DFT results

r²SCAN+rVV10 run on amorphous Ta2O5, reaction Ta-O + HF → Ta-F + H-O of one molecule with one Ta-O bond, at one 2.07 Å bond picked as typical, with the attacked Ta bonded to 6 O, and the leaving O to 3 Ta at angles of 106° and 106° to the bond, with the molecule beside it, before it reacts (remark: a learned potential made the glass) finished: r(Ta_attacked–O_leaving) = 2.07 angstrom, distance of the molecule's fluorine atom from the attacked tantalum atom = 3.38 angstrom, distance of the transferred hydrogen atom from the molecule's fluorine atom = 0.98 angstrom, distance between the leaving O and the transferred H = 2.62 angstrom